Compound, Space group, Case, Theory, Remark, Result
cubic indium arsenide, F-43m, "In-site vanadium, charge q = 0, 2S = 2, n_def = 1×10²⁰ cm⁻³", HSE06 (partly with r²SCAN force constants) + T-matrix and Boltzmann transport, the same calculation in r2SCAN missed its lab check; leaves out scattering by the defect's spin or reorientation, "κ_lat at 300 K with the defects modeled as pure mass disorder 23.5 W/mK; κL (300 K, defect IFC perturbation only) 22.6 W/mK"
tetragonal rutile tin dioxide, -, "Mg interstitial defect, defects of charge +2, no scattering by free electrons or holes, mean over crystal directions", r²SCAN + T-matrix and Boltzmann transport, this method missed its lab check on dopants that give free carriers; the defect's scattering is probably a little low, lattice thermal conductivity at 300 K for a defect concentration of 1 × 10¹⁷ cm⁻³ 47.1 W/mK; phonon heat conductivity for 1 × 10¹⁸ defects per cubic centimetre at 300 K 46.8 W/mK; phonon thermal conductivity at 300 K and a defect density of 1 × 10¹⁹ cm⁻³ 44.5 W/mK; κL at 300 K with 1 × 10²⁰ defects/cm³ 32.2 W/mK; lattice thermal conductivity at 300 K for a defect concentration of 1 × 10²¹ cm⁻³ 14.5 W/mK
4H-silicon carbide, -, "C-site Al, Al_C(h) in 4H, charge state +3, 2 unpaired e⁻, off-center, interstitial–vacancy-pair-like, phonon scattering by free carriers omitted, N = 1×10^20 cm^-3, orientationally averaged", HSE06 (partly with r²SCAN force constants) + T-matrix and Boltzmann transport, "the same calculation in r2SCAN missed its lab check on dopants that give free carriers; the defect's scattering is probably a little low; leaves out scattering by the defect's spin or reorientation; from a small supercell, whose images affect the defect strongly", "κL (300 K, defect IFC perturbation only) 171 W/mK"
germanium-I, -, "substitutional Sr, net charge -2, off-centre Sr in the optimised geometry, akin to an interstitial with an adjacent vacancy, scattering by mobile carriers omitted", HSE06 (partly with r²SCAN force constants) + T-matrix and Boltzmann transport, "the same calculation in r2SCAN missed its lab check on dopants that give free carriers; rough, as it's largely extrapolated to long waves; from a small supercell, whose images affect the defect strongly; rough, as an atom is too loosely held to be harmonic", lattice thermal conductivity at 300 K for a defect concentration of 1 × 10²¹ cm⁻³ 5.64 W/mK
α-gallium oxide, R-3c, "O-site S, direction-averaged, at a neutral defect density of 1e20 cm^-3", HSE06 (partly with r²SCAN force constants) + T-matrix and Boltzmann transport, the same calculation in r2SCAN missed its lab check, "κ_lat at 300 K with the defects modeled as pure mass disorder 14.6 W/mK; κL (300 K, defect IFC perturbation only) 13.2 W/mK"
diamond cubic silicon, Fd-3m, "B interstitial defect, charge state -1, free-carrier scattering neglected", PBEsol (partly with r²SCAN force constants) + T-matrix and Boltzmann transport, "the same calculation in r2SCAN missed its lab check on dopants that give free carriers; rough, as its electronic state depends on the k-points; sensitive to a small gap between the defect's levels", lattice thermal conductivity at 300 K for a defect concentration of 1 × 10¹⁷ cm⁻³ 131 W/mK; phonon heat conductivity for 1 × 10¹⁸ defects per cubic centimetre at 300 K 128 W/mK; phonon thermal conductivity at 300 K and a defect density of 1 × 10¹⁹ cm⁻³ 107 W/mK; κL at 300 K with 1 × 10²⁰ defects/cm³ 57.7 W/mK
β-silicon nitride, -, "Si-site vanadium, charge state +1, free-carrier scattering neglected, defect concentration 1 × 10²⁰ cm⁻³", r²SCAN + T-matrix and Boltzmann transport, this method missed its lab check on dopants that give free carriers; the defect's scattering is probably a little low; this method makes the pure crystal's conductivity far too high, κ_lat perpendicular to c at 300 K 92.2 W/mK; κL ∥ c at 300 K 181 W/mK
m-hafnium oxide, -, "Cu interstitial defect, defects of charge +1, no scattering by free electrons or holes, mean over crystal directions", PBEsol (partly with r²SCAN force constants) + T-matrix and Boltzmann transport, the same calculation in r2SCAN missed its lab check on dopants that give free carriers; the defect's scattering is probably a little low; the host's anharmonic force constants fit less well than usual, lattice thermal conductivity at 300 K for a defect concentration of 1 × 10¹⁷ cm⁻³ 13.1 W/mK; phonon heat conductivity for 1 × 10¹⁸ defects per cubic centimetre at 300 K 13.1 W/mK; phonon thermal conductivity at 300 K and a defect density of 1 × 10¹⁹ cm⁻³ 12.9 W/mK; κL at 300 K with 1 × 10²⁰ defects/cm³ 11.4 W/mK; lattice thermal conductivity at 300 K for a defect concentration of 1 × 10²¹ cm⁻³ 6.89 W/mK
carbon, Fd-3m, "substitutional Se, q = +1, 1 unpaired spin, defect density 1e20 cm⁻³, without phonon-carrier scattering", HSE06 (partly with r²SCAN force constants) + T-matrix and Boltzmann transport, "the same calculation in r2SCAN missed its lab check on dopants that give free carriers; leaves out scattering by the defect's spin or reorientation; from a small supercell, whose images affect the defect strongly", "κ_lat at 300 K with the defects modeled as pure mass disorder 642 W/mK; κL (300 K, defect IFC perturbation only) 532 W/mK"
indium gallium zinc oxide, R3m, "In-site Ag, ordered structure, neutral defect, 2 unpaired electrons, defect concentration 1 × 10²⁰ cm⁻³, directionally averaged", r²SCAN + T-matrix and Boltzmann transport, "this method missed its lab check; leaves out scattering by the defect's spin or reorientation; the change in the bonds probably reaches beyond the atoms calculated; the real, disordered material conducts heat much less well", phonon thermal conductivity kph at 300 K for a Casimir length of 20 nm 5.55 W/mK; phonon thermal conductivity kph at 300 K for a Casimir length of 100 nm 9.82 W/mK; phonon thermal conductivity kph at 300 K for a Casimir length of 1000 nm 16.4 W/mK
cubic zinc selenide, -, "Se-site N, charge state -1, free-carrier scattering neglected, defect concentration 1 × 10²⁰ cm⁻³", HSE06 (partly with r²SCAN force constants) + T-matrix and Boltzmann transport, the same calculation in r2SCAN missed its lab check on dopants that give free carriers; the defect's scattering is probably a little low, phonon thermal conductivity kph at 300 K for a Casimir length of 20 nm 3.42 W/mK; phonon thermal conductivity kph at 300 K for a Casimir length of 100 nm 6.54 W/mK; phonon thermal conductivity kph at 300 K for a Casimir length of 1000 nm 10.9 W/mK
cubic indium oxide, -, "In-site Ni, In(S6) site, -1 charge state, 2 unpaired electrons, without free-carrier scattering, defect density 1×10^20 cm^-3", PBEsol (partly with r²SCAN force constants) + T-matrix and Boltzmann transport, the same calculation in r2SCAN missed its lab check on dopants that give free carriers; the defect's scattering is probably a little low; leaves out scattering by the defect's spin or reorientation, "κL (300 K, defect IFC perturbation only) 12.4 W/mK"